Simulation summary

Task: estimate the r2SCAN result for orthorhombic Ti6NbCo5 [Immm, orthorhombic].
Answer: magnetisation 0.18 T and spin polarisation at Fermi level 35 %

Q: What does r2SCAN+U give for monoclinic K3MoF8 [C2/c, monoclinic]?
A: The magnetisation is 0.062 T.

Task: estimate the r2SCAN+U result for orthorhombic LiMg14MnO16 [Pmmm, orthorhombic].
Answer: magnetisation 0.16 T

Task: estimate the r2SCAN result for orthorhombic MnCoAs2 [Pnnm, orthorhombic].
Answer: magnetisation 0.81 T and spin polarisation at Fermi level 45 %